DFT results

Within optB88-vdW//r2SCAN+rVV10, trimethoxy(propyl)silane adsorbed on amorphous SiO2 film surface with an areal OH density of 4.1/nm² (1.45 nm² surface unit cell) (remark: not checked against measurements; one patch of a glass that a learned potential made; the slab has a lower form) is found to have a molecular adsorption energy (negative if bound) of -1.70 eV.